- Ti₂CS MAX phase, (0001) surface: r2SCAN meta-GGA adsorption energy of H by r2SCAN -1.05 eV, adsorption energy of OH by r2SCAN -2.594 eV, adsorption energy of H less that of OH by r2SCAN 1.55 eV
- NaCl-type ScS, (100) surface: r2SCAN meta-GGA adsorption energy of H by r2SCAN 0.03 eV
- CoIr8 [I4/mmm], (301) surface: r2SCAN meta-GGA adsorption energy of H by r2SCAN -0.565 eV
- FeMn₂Si [F4̄3m], (110) surface: r2SCAN meta-GGA adsorption energy of H by r2SCAN -0.88 eV, adsorption energy of S by r2SCAN -2.70 eV, adsorption energy of H less that of S by r2SCAN 1.82 eV
- full-Heusler GaVCo₂, (110) surface: r2SCAN meta-GGA adsorption energy of H by r2SCAN -0.93 eV, adsorption energy of OH by r2SCAN -1.343 eV, adsorption energy of H less that of OH by r2SCAN 0.42 eV
- Nd₄LiSe₅ [I4/m], (001) surface: r2SCAN meta-GGA adsorption energy of H by r2SCAN 0.307 eV, adsorption energy of CO by r2SCAN -0.63 eV, adsorption energy of H less that of CO by r2SCAN 0.94 eV
- CeRhIn [P-62m], (10-11) surface: r2SCAN meta-GGA adsorption energy of H by r2SCAN -0.569 eV
- Mo₁₃V₃ [Amm2]: r2SCAN meta-GGA adsorption energy of H by r2SCAN -0.91 eV, adsorption energy of OH by r2SCAN -1.718 eV, adsorption energy of H less that of OH by r2SCAN 0.81 eV